Simulation summary

## HfGeO4 in Cmmm
rev-vdW-DF2 results
min. optical phonon freq. at Γ (imag. as negative): 125.4 cm-1
optical absorption threshold at 10 per micron: 4.778 eV
reflectivity at 589 nm: 15.61 %
refractive index at a wavelength of 589 nm: 2.306
589 nm extinction coefficient: 0.013
refractive index at a wavelength of 193 nm: 2.415

## Ni3Al in Cmmm
DFT (PBEsol) results
calculated VBM–CBM gap: 0.0 eV
lab value: Ni3Al (Cu3Au type, Pm-3m): band gap = 0 eV (a metal, no gap)